Fm-3m NbC(100) on Fm-3m PbSe(100) was studied in r²SCAN+rVV10 (remark: this method failed a lab check: work of separation), where its work of separation equals 0.929 J/m².

Within r²SCAN+rVV10, HgIn(11-20) (R-3m) deposited on Ti$_{3}$InN(100) (Pm-3m) is found to have a work of separation of 2.05 J/m², a shortest distance across of 2.74 Å and a contact potential of 0.390 eV.

Within r²SCAN+rVV10, Na$_{2}$S$_{5}$(110) (Pnma) deposited on SrTiO$_{3}$(100) (Pm-3m) is found to have a work of separation of 0.561 J/m², a shortest distance across of 2.32 Å and an interface dipole of -0.683 eV.

a Ta(110) coating on Sc$_{2}$O$_{3}$(110) was studied in r²SCAN+rVV10 (remark: this method failed a lab check: a work of adhesion's change between two substrates), where its work of separation equals 1.83 J/m², its work of adhesion (at most twice the metal's surface energy) equals 1.83 J/m² and its contact angle equals 111 degrees.

Within r²SCAN+rVV10, I4/mmm CsAuCl3(100) on P42/nmc ZrO2(001), fit 2 is found to have a work of separation of 0.476 J/m², a shortest distance across of 2.91 Å and an interface dipole of -0.658 eV.

Within r²SCAN+rVV10, Fd-3m TiW(100) [bcc (100)] on Im-3m W(100), fit 3 is found to have a work of separation of 7.79 J/m², a shortest distance across of 2.72 Å and a contact potential of -0.623 eV.

a Pb(001) coating on LaAlO$_{3}$(11−20) was studied in r²SCAN+rVV10 (remark: this method failed a lab check: a work of adhesion's change between two substrates), where its work of separation equals 0.480 J/m², its work of adhesion (at most twice the metal's surface energy) equals 0.483 J/m² and its contact angle equals 88.0 degrees.

Within r²SCAN+rVV10, FeNi$_{3}$(110) (Pm-3m) deposited on AlN(11-20) (P6$_{3}$mc) (remark: this method failed a lab check: work of separation) is found to have a work of separation of 2.42 J/m².

Mg(10-11) (P6$_{3}$/mmc) deposited on La$_{2}$SiO$_{5}$(10-1) (P2$_{1}$/c) was studied in r²SCAN+rVV10 (remark: this method failed a lab check: work of separation), where its work of separation equals 0.911 J/m².

GeSe(100) (Pnma) deposited on Si(100) (Fd-3m), fit 3 was studied in r²SCAN+rVV10, where its work of separation equals 1.01 J/m², its shortest distance across equals 2.34 Å and its interface dipole equals -0.390 eV.

Within r²SCAN+rVV10, Ti$_{5}$Te$_{4}$(100) (I4/m) deposited on WC(10-11) (P-6m2) is found to have a work of separation of 1.68 J/m², a shortest distance across of 2.18 Å and a contact potential of -0.418 eV.

Within r²SCAN+rVV10, MgPd(111) (Pm-3m) deposited on Cu$_{2}$CdSiSe$_{4}$(010) (Pmn2$_{1}$) (remark: this method failed a lab check: work of separation) is found to have a work of separation of 1.27 J/m².

Within r²SCAN+rVV10, LaYO$_{3}$(100) (Pnma) deposited on ScNiSb(110) (F-43m), fit 2 is found to have a work of separation of 2.02 J/m², a shortest distance across of 1.96 Å and an interface dipole of -1.09 eV.

Pb(100) (Fm-3m) deposited on Pt(111) (Fm-3m), fit 2 was studied in r²SCAN+rVV10, where its work of separation equals 2.82 J/m², its shortest distance across equals 2.71 Å and its contact potential equals -2.02 eV.

WB(001) (I4$_{1}$/amd) deposited on WC(10-10) (P-6m2) was studied in r²SCAN+rVV10, where its work of separation equals 4.90 J/m², its shortest distance across equals 1.64 Å and its contact potential equals -0.791 eV.

Within r²SCAN+rVV10, Pm-3m TbZn(110) on Fd-3m TiW(110) [bcc (110)] is found to have a work of separation of 3.09 J/m², a shortest distance across of 2.72 Å and a contact potential of -1.09 eV.